{"compound": "RuGaO4", "space_group": "#14", "method": "r2SCAN+rVV10", "E_f [eV atom⁻¹]": -1.5}
{"compound": "CuLuO2", "space_group": "#166", "method": "r²SCAN", "hole self-trapping energy [eV]": 0.04, "STH level depth [eV]": 0.52}
{"compound": "SiTeS", "space_group": "#24", "system": "(011) slab", "method": "r2SCAN+rVV10", "E_surf [J m⁻²]": 0.6}
{"compound": "W4Mg3Se4S4Cl6", "space_group": "#143", "method": "r2SCAN+rVV10", "atomic volume [Å^3/atom]": 22}